First-principles data

r2SCAN+rVV10 on rescaled rev-vdW-DF2 geometries predicts that a subsurface B interstitial in Ti5Si3(0001) (Si/Ti termination) (2.1 B nm⁻², minimum-energy subsurface site no deeper than 2.15 Å) (remark: the same calculation in rev-vdW-DF2 missed its lab check on pure metals; the slab may have a lower magnetic state) has an absorption energy of B relative to BH3(g) − 3/2 H2(g) (negative = exothermic) of -2.61 eV and a ΔE vs. B(ads) of -2.25 eV.

rev-vdW-DF2 predicts that subsurface B_i at the Si/Ti-terminated C54-TiSi2(131) surface (with a < b < c, B at 1.4 atoms/nm², most stable configuration at most 2.15 Å beneath the surface) (remark: this method missed its lab check on pure metals) has an absorption energy of B relative to BH3(g) − 3/2 H2(g) (negative = exothermic) of -1.11 eV and a ΔE vs. B(ads) of -0.29 eV.

RPBE on rescaled rev-vdW-DF2 geometries predicts that P at a subsurface interstitial site of Mo(110) (1.8 phosphorus atoms per nm², in the most stable of the sites lying 2.15 to 4.3 Å under the surface) (remark: the same calculation in rev-vdW-DF2 missed its lab check on pure metals; in this small cell a structure with slid planes lies lower) has an absorption energy of P relative to PH3(g) − 3/2 H2(g) (negative = exothermic) of 4.11 eV and a ΔE vs. P(ads) of 6.16 eV.

RPBE on rescaled rev-vdW-DF2 geometries predicts that subsurface interstitial B under the Si-terminated tetragonal WSi2(112) surface (1.2 B atoms/nm², most stable site 2.15 to 4.3 Å deep) (remark: the same calculation in rev-vdW-DF2 missed its lab check on pure metals) has an absorption energy of B relative to BH3(g) − 3/2 H2(g) (negative = exothermic) of 0.10 eV.

rev-vdW-DF2 predicts that N at a subsurface interstitial site of the Al-terminated γ-phase TiAl(110) surface (indices of the four-atom cell, 1.5 N atoms/nm², most stable site 2.15 to 5 Å deep) (remark: this method missed its lab check on pure metals) has an absorption energy of N relative to NH3(g) − 3/2 H2(g) (negative = exothermic) of -1.37 eV and a ΔE vs. N(ads) of -0.14 eV.